DFT results

AuPbBi in F-43m by DFT-HSE06 (remark: doubtful) → density of states N(E) averaged over approximately EF ± 0.4 eV 0.304 states/eV per atom
ordered Ge0.5Si0.5O2 in I41md, -2% uniaxial strain along [110] by PBE0 → calculated lowest direct band-gap energy E_dir 6.107 eV
NbAg2Au2 in Cm by DFT-PBEsol → calculated bandgap 0.00 eV
NbZrTa2Si2 in I4mm by DFT-HSE06 (remark: without LO-TO splitting) → highest optical phonon frequency at Γ 407 cm⁻¹
cubic dicalcium stannide by DFT-PBEsol (remark: without LO-TO splitting) → highest optical phonon frequency at Γ 174 cm⁻¹
Cs2MgH4 in I4/mmm by WC → E_form -0.28 eV/atom
A15 Ti3Pt, +1% biaxial strain in the (111) plane by DFT-r2SCAN → density of states N(E) averaged over approximately EF ± 0.2 eV 1.181 states/eV per atom, E_strain 1.805 meV/atom, half-trace of the in-plane stress tensor (compression negative) 1.952 GPa
VTaMoRu in P4mm by DFT-PBEsol → E_form -0.26 eV/atom